DFT results

B2GP-PLYP-D3(BJ)//ωB97X-D3(BJ) run on gaseous ReCl4, name: rhenium tetrachloride finished: doublet–quartet electronic energy gap (E_D − E_Q) = 0.15 eV
rev-vdW-DF2 run on N(CH₃)₂ adsorbate on RuAl(100), Al-terminated finished: minimum bond length from adsorbed-species nitrogen to surface aluminum = 2.10 Å, longest C-H bond length in the adsorbate = 1.11 Å, internal C-N bond length of the adsorbate = 1.47 Å
PBE0-D3(BJ)/SMD//B3LYP-D4 with 12 explicit outer waters run on aqueous-phase ligand exchange equilibrium [Cr(H₂O)₆]³⁺ + C₆H₅N₃ ⇄ [Cr(C₆H₅N₃)(H₂O)₅]³⁺ + H₂O, ligand, in any protonation state: benzotriazole (remark: the same calculation in ωB97M-V/SMD missed its lab check; the method's mean absolute error on like measurements is 2.2 log units) finished: base-10 logarithm of the binding constant K at 25 °C = 1.0
r²SCAN run on cubic Cu in Fm3̄m, unsupported 1.24-nm-thick nanosheet with (111) faces, made, 6 atomic layers, with 9 F atoms/nm² adsorbed in an ordered layer on the top face (remark: this method missed its lab check on elements' work functions) finished: average work function of the top and bottom surfaces = 5.70 eV
HSE run on N on O's site in amorphous In-Ga-Zn oxide (In:Ga:Zn = 5:1:3), at an O site originally bonded to Zn at 1.91 Å, Zn at 1.99 Å, In at 2.25 Å, Fermi level at the conduction band minimum, against ½N2 and ½O2 (remark: a learned potential made the glass; not checked against measurements, and a related check on crystals missed; one site in one model) finished: E^f (q = +1) = 4.81 eV, E^f (q = -1) = 4.02 eV
HSE run on O vacancy near the interface of HfO₂ on SiO₂ on Si(001), 0.1 Å into the amorphous SiO2 from interface 2, the first interface of SiO2 with HfO2, at a site bonded to 2 Hf + 1 Si (remark: one site in one model; not converged with the cell's size; this method missed its lab check) finished: ε(+2/0) − E_VBM, Si = 0.34 eV, CTL (+2/0) depth below the Si CBM = 0.79 eV, defect level (+2/0) above E_V of a-SiO₂ = 3.85 eV, trap level (+2/0) below E_C of a-SiO₂ = 3.62 eV, defect level (+2/0) above E_V of a-HfO₂ = 3.54 eV, trap level (+2/0) below E_C of a-HfO₂ = 2.02 eV
one-shot HSE06 on r²SCAN+rVV10 orbitals and geometries run on Pca2_1 Hf₀.₅Zr₀.₅O₂ (101) slab in vacuum (4 cation layers), polar axis c, Hf and Zr in alternate planes, bare (remark: not checked against measurements; the k-mesh can miss a band edge) finished: ionization potential (IP) on the positive-polarization side = 6.11 eV, ionization potential of the negatively polarized surface = 7.05 eV, EA of the positively polarized surface = 1.55 eV, electron affinity (negative polarization face) = 2.49 eV, theoretical energy band gap (counting any surface states) = 4.6 eV
PBE0-D3(BJ) run on the gas-phase reaction Al(nPr)Cl2 → AlHCl2 + propene (remark: the same calculation in ωB97M-V missed its lab check; the saddle lies below the separated products) finished: enthalpy of activation at 298 K (one step) = 129.1 kJ mol⁻¹, Δ‡S (one step, 298 K, 1 bar) = -18 J/(mol K)
harmonic transition-state theory on RPBE//rev-vdW-DF2 run on loss of the cyclic C(CH₂)CHCHCHCH ligand from adsorbed Ir(cyclo-C(CH₂)CHCHCHCH) to the Ir(111) surface, leaving Ir* finished: log10(k_1/s⁻¹), forward step, T = 200 °C = -5.0, log10(k_1/s⁻¹), forward step, T = 300 °C = -2.1, log10(k_1/s⁻¹), forward step, T = 400 °C = -0.1, log10 of the reverse rate coefficient in s⁻¹ per surface site at 300 °C, for unit coverages of the reacting species = 4.2
rev-vdW-DF2 run on Cl adatom on free-standing monolayer GaS (remark: such values missed their lab check) finished: ε(0/1+) − E_v = 1.08 eV, E_c − ε(0/1+) = 1.35 eV, CTL (+1/0) w.r.t. vacuum = -5.37 eV, ε(1-/0) − E_v = 1.28 eV, E_c − ε(1-/0) = 1.15 eV, CTL (0/-1) w.r.t. vacuum = -5.16 eV
LAK + defect scattering theory run on rhombohedral Al₅Mo in R3̄c, antisite molybdenum on the aluminum sublattice, the 12c Al site (remark: not checked against measurements) finished: orientationally averaged specific residual resistivity (dilute limit) = 48.6 μΩ cm per at.%
r²SCAN+rVV10 run on otherwise H-covered 4H-SiC(000-1), reaction C2H5* → H* + C2H4(g) (β-hydride elimination; the group's β H atom goes to the C atom that bore the alkyl) at two neighbouring top atoms (C-C2H5 and C-H), 0.98 nm² cell finished: Bader charge on the reacting H atom in the transition state = 0.26 e
r²SCAN run on antipolar Pbca phase of ZrO₂ with 25% Ti substitution on the cation sublattice, stress-free, one quasi-random Zr24Ti8O64 cell (remark: not checked against measurements) finished: min(a_pc, b_pc, c_pc) = 4.959 Å, intermediate edge length of the pseudocubic cell = 5.031 Å, largest of the three pseudocubic cell lengths = 5.198 Å
r²SCAN run on a-In–Ga–Zn–O with cation ratio In:Ga:Zn = 1:3:6, O atom (of a hydroxyl; neighbours Zn at 2.00 Å (which has 4 O), Zn at 2.12 Å (5 O), Zn at 2.19 Å (5 O); H at 0.990 Å; 0.99 Å from the defect) at interstitial H (charge +1; as a hydroxyl; nearest metals Zn at 2.4 Å, Zn at 2.5 Å, Zn at 2.6 Å, Zn at 2.8 Å and Zn at 2.9 Å) (remark: not checked against measurements; a learned potential made the glass; includes a lasting rearrangement of the glass; without the cell's charged background, about 0.2 eV higher per unit of positive charge; with the core hole its sign may differ) finished: initial-state O 1s core-level binding energy shift relative to the O average in the defect-free film = 0.81 eV, initial-state contribution to the O 1s binding energy shift, referenced to the same atom with no defect present = 0.57 eV
transition-state theory on r²SCAN+rVV10 run on bare W(110), pentakis(dimethylamido)tantalum adsorbed on a full inhibitor layer of acetic acid (bound by AcOH → C2H3O2* + ½ H2; 7.4 per nm²), 1.48 nm² cell, gas at 10 Pa (remark: not checked against measurements; with estimated vibrations) finished: log10 θ_eq of the intact molecule at 250 °C, neglecting reactions = -10.5
r²SCAN ΔSCF on HSE06 geometries run on Si3N4 on the polar faces of Al0.25Ga0.75N, Al atom (bonded to 3 N at 1.92 to 1.93 Å; 0.0 Å from the defect's centre; 0.7 Å into the Al0.25Ga0.75N from the interface at the metal face (0001) of Al0.25Ga0.75N) at an Al dangling bond (backed by three N) (charge 0; spin moment 1 μB; 0.7 Å into the Al0.25Ga0.75N from the interface at the metal face (0001) of Al0.25Ga0.75N) in a stack (remark: atoms' shifts narrowly missed their lab check; one small model of the interface; the mean of any spin-split line; the frozen core made Al's shifts 12% off in test molecules) finished: Al 2p CLS vs. the same atom with the defect absent = 0.10 eV
LAK on r²SCAN geometries run on amorphous InGaZnO4 of low density (5.24 g/cm³), Ga atom (bonded to 4 O at 1.80 to 1.90 Å), defect-free, quenched sample 1 (remark: such values missed their lab check; a learned potential made the glass; the sign means little, as η is near 1) finished: nuclear quadrupole coupling constant C_Q of ⁷¹Ga = 20.0 MHz
r²SCAN+rVV10 run on 1,3-dimethylimidazol-2-ylidene adsorbed on hydroxylated monoclinic ZrO2(-111), with 4.5 bridging OH per nm², coverage 0.75 per nm², intact (remark: not checked against measurements; a bond of the surface opens) finished: electronic adsorption energy ΔE_ads, exothermic negative = -1.56 eV
r²SCAN run on N-doped amorphous In-Zn-O (one N_O, In:Zn = 1:2), at an O site originally bonded to Zn at 1.86 Å, Zn at 1.90 Å, Zn at 1.90 Å, Fermi level at the conduction band minimum, against ½N2 and ½O2 (remark: a learned potential made the glass; not checked against measurements, and a related check on crystals missed; a single hole may be bound too weakly; one site in one model) finished: E^f (q = 0) = 4.37 eV
HSE06 on r²SCAN+rVV10 geometries run on Al on the Hf sublattice paired with a missing O atom at the 180° ferroelectric domain wall on (010) in polar orthorhombic (Pca2₁) HfO₂, with the tetragonal pattern kept and the polar layers in register, charge +1, defect at (0, 0, 0) and (0.25, -0.25, -0.25) of the non-polar parent's cell, 3-fold O site, one defect per 53 Å² of wall, wall moving with oxygen staying in its cation tetrahedron (remark: not checked against measurements) finished: DW migration barrier, defect-free, same wall area = 0.254 eV
r²SCAN-D4//ωB97M-V run on the gas-phase reaction Zr(MeCp)Et3 → Zr(MeCp)HEt2 + C2H4 (remark: not checked against measurements; the saddle lies below the separated products) finished: enthalpy of activation at 298 K (one step) = 94.7 kJ mol⁻¹
a collision-limit estimate on CCSD(T)//PBE0-D3(BJ) run on gas-phase reaction [Ge(OH)2]2 → 2 Ge(OH)2 (remark: not checked against measurements) finished: log10 of the upper-bound first-order rate constant (s⁻¹) in the high-pressure limit at 200 °C = 8.8, log10 of the upper-bound first-order rate constant (s⁻¹) in the high-pressure limit at 300 °C = 10.5, log10 of the upper-bound first-order rate constant (s⁻¹) in the high-pressure limit at 400 °C = 11.6
TASK on r²SCAN geometries run on GaN (space group P63mc) doped with 2.7×10²¹ cm⁻³ Ge (6.25% of the Ga sublattice), periodic array of neutral dopants, at the undoped r2SCAN lattice, no spin-orbit coupling (remark: not checked against measurements) finished: dopant-induced VB edge shift (host-core reference) = -0.078 eV, unfolded weight at the valence band edge E_v = 92 %, Ge character at the top of the valence band = 0.3 %, change in CBM energy due to doping, with the host atom cores as reference = -0.323 eV, unfolded spectral weight of the conduction band minimum = 94 %, Ge contribution to the conduction band minimum = 7.7 %
r²SCAN+rVV10 run on single cobalt adatom on ruthenium (0001) subjected to 3% in-plane biaxial compression (remark: not checked against measurements) finished: ΔE_hop, easy direction = 0.149 eV
PBEsol on r²SCAN geometries run on cubic Rh in Fm3̄m, Te substituting for Rh at the unstable stacking fault for 1/6[112̄] slip on (111) (remark: not checked against measurements) finished: ΔE_seg (site adjacent to the fault plane, nearest position, negative = segregation favored) = -0.280 eV
ωB97X-D3(BJ) run on gaseous Ir(NH2NH)(CO)2 finished: magnitude of the dipole moment = 4.49 D
optB88-vdW//r²SCAN+rVV10 run on amorphous Si₃N₄ with surface densities of 4.3 NH₂ and 4.3 NH per nm², MoO2Cl2 adsorbed on a full inhibitor layer of acetic acid (bound by AcOH + NH2* → C2H3O2* + NH3; 4.3 per nm²), 1.16 nm² cell (remark: not checked against measurements; one patch of a glass that a learned potential made; the slab has a lower form) finished: molecular adsorption energy (negative if bound) = -1.04 eV
r²SCAN+rVV10 run on organosilicate glass (SiCOH) with one methyl group to three Si (modelled as Si30C10O55H30), reaction Si-CH3 + HF → Si-F + CH4 of one molecule with one Si-CH3 bond, at one 1.83 Å bond picked as typical, with the attacked Si bonded to 3 O and 1 C, and the leaving C to 3 H and 1 Si at angles of 110°, 110° and 112° to the bond (remark: the glass is a bond-switching model) finished: theoretical electronic gap of the cell at k = 0 before the gas molecule enters = 6.16 eV, theoretical zone-centre energy gap of the cell before the neighbouring molecule reacts = 6.17 eV, theoretical E_g (Γ point, TS) = 6.17 eV, theoretical Γ-point band gap of the product supercell = 6.16 eV
r²SCAN+rVV10 run on amorphous silicon oxycarbide with 9% C and no H (modelled as Si42C10O64), one triplet O2 molecule, at one cell's bottleneck, in a ring of 6 Si, 1 C and 5 O atoms, centred 1.7 Å from the nearest atom of the undisturbed glass, closest contact O to O 2.31 Å, at the transition state (remark: the glass is a bond-switching model; the search can miss sites where the gas takes an electron or reacts) finished: highest harmonic vibrational wavenumber of the guest in the rigid glass = 1570 cm⁻¹, 2nd highest harmonic frequency of the guest (host atoms fixed) = 340 cm⁻¹, guest harm. vib. freq. (3rd highest, glass fixed) = 320 cm⁻¹, ω_harm of the guest (4th highest mode, fixed host) = 290 cm⁻¹, ω_harm of the guest (5th highest mode, fixed host) = 230 cm⁻¹
ωB97M-V//r²SCAN+rVV10 run on SiOCH, modeled as methylated amorphous SiO₂ with 2.8 Si-CH₃ and 1.4 OH per nm², reaction O-H* + SiMe2(nBu)(NMe2) → O-SiMe2(nBu)* + HNMe2 (SiMe2(nBu)(NMe2) = butyl(dimethylamino)dimethylsilane), 1.45 nm² cell (remark: r2SCAN+rVV10 missed its lab check on barriers; one patch of a glass that a learned potential made; the slab may have a lower form) finished: ΔE‡ (from the adsorbed state) = 0.50 eV, transition-state level, with the zero of energy at the separated reactants = -0.56 eV
r²SCAN+rVV10//rev-vdW-DF2 run on dissociation step *Co(PF₃)₃ → *Co(PF₃)₂ + *PF₃ on the (110) facet of CoAl terminated by both Al and Co (remark: this method puts whole depositions too far uphill; the slab's lower magnetic state isn't used) finished: surface reaction energy ΔE, each adsorbate in its own cell = -0.52 eV
HISS run on a Si vacancy near the interface of SiO2 on Si(001) under 1.5% biaxial tension, 7.6 Å into the Si from interface 1, at a site bonded to 4 Si (remark: one site in one model; one charge is only metastable; the defect moves or rebonds away from this site; the same calculation in HSE06 missed its lab check) finished: ε(-1/-2) − E_VBM, Si = 1.30 eV